Fe2CaSi2N in I4/mmm | PBEsol+DMFT | max. long-lived d moment (PM state): 0.977 Bohr magnetons | maximum instantaneous local moment of a d shell: 1.912 Bohr magnetons | quasiparticle mass enhancement: 2.607
Mo2TaN in Cmmm | PBEsol+DMFT | max. long-lived d moment (PM state): 0.086 Bohr magnetons | maximum instantaneous local moment of a d shell: 1.749 Bohr magnetons | quasiparticle mass enhancement: 1.085
NiTiGe in Pnma | PBEsol+DMFT | max. long-lived d moment (PM state): 0.098 Bohr magnetons | maximum instantaneous local moment of a d shell: 1.627 Bohr magnetons | quasiparticle mass enhancement: 1.224
MnGa2O4 in I-4 | PBEsol+DMFT | max. long-lived d moment (PM state): 4.841 Bohr magnetons | maximum instantaneous local moment of a d shell: 4.857 Bohr magnetons
Ti2CO in R3m | PBEsol+DMFT | max. long-lived d moment (PM state): 0.073 Bohr magnetons | maximum instantaneous local moment of a d shell: 1.514 Bohr magnetons | quasiparticle mass enhancement: 1.151
W5MoTa2 in P-4m2 | PBEsol+DMFT | max. long-lived d moment (PM state): 0.070 Bohr magnetons | maximum instantaneous local moment of a d shell: 1.718 Bohr magnetons | quasiparticle mass enhancement: 1.012
NbW2 in Cmcm | PBEsol+DMFT | max. long-lived d moment (PM state): 0.054 Bohr magnetons | maximum instantaneous local moment of a d shell: 1.704 Bohr magnetons | quasiparticle mass enhancement: 1.026
CoYSi2 in Cmcm | PBEsol+DMFT | max. long-lived d moment (PM state): 0.192 Bohr magnetons | maximum instantaneous local moment of a d shell: 1.363 Bohr magnetons | quasiparticle mass enhancement: 1.257
AgCo2Ru in P3m1, pressure: 9 GPa | PBEsol+DMFT | max. long-lived d moment (PM state): 0.981 Bohr magnetons | maximum instantaneous local moment of a d shell: 1.685 Bohr magnetons | quasiparticle mass enhancement: 2.228
VTa2SiC4 in P3m1 | PBEsol+DMFT | max. long-lived d moment (PM state): 0.258 Bohr magnetons | maximum instantaneous local moment of a d shell: 1.733 Bohr magnetons | quasiparticle mass enhancement: 1.109
MoSe3 in P6322 | PBEsol+DMFT | max. long-lived d moment (PM state): 0.171 Bohr magnetons | maximum instantaneous local moment of a d shell: 1.807 Bohr magnetons | quasiparticle mass enhancement: 1.073
Cs2NaMoF6 in Fm-3m | PBEsol+DMFT | max. long-lived d moment (PM state): 2.864 Bohr magnetons | maximum instantaneous local moment of a d shell: 2.958 Bohr magnetons
1T-vanadium(IV) selenide, uniaxial strain ε = +1% along [0001] | PBEsol+DMFT | max. long-lived d moment (PM state): 0.623 Bohr magnetons | maximum instantaneous local moment of a d shell: 1.929 Bohr magnetons | quasiparticle mass enhancement: 1.612
WV2HfN4 in Pmm2, lattice parameters set to HfNb2WN4 values | PBEsol+DMFT | max. long-lived d moment (PM state): 0.504 Bohr magnetons | maximum instantaneous local moment of a d shell: 1.777 Bohr magnetons | quasiparticle mass enhancement: 1.523
Ta2Mo in P4/mmm | PBEsol+DMFT | max. long-lived d moment (PM state): 0.097 Bohr magnetons | maximum instantaneous local moment of a d shell: 1.723 Bohr magnetons | quasiparticle mass enhancement: 1.037
Al3CoTa2 in R-3m | PBEsol+DMFT | max. long-lived d moment (PM state): 0.254 Bohr magnetons | maximum instantaneous local moment of a d shell: 1.402 Bohr magnetons | quasiparticle mass enhancement: 1.196